{"compound": "substitutional Al on the Sc site at the Σ5 (210)[001] symmetric tilt grain boundary in L1₂-ordered Al₃Sc", "system": "interface area per antisite atom A = 1.12 nm²", "method": "PBEsol", "remark": "not checked against measurements; the antisite atom relaxes over 1 Å off that site", "segregation energy from a substitutional site in bulk Al3Sc (negative if bound) (most stable site) [eV]": -0.37}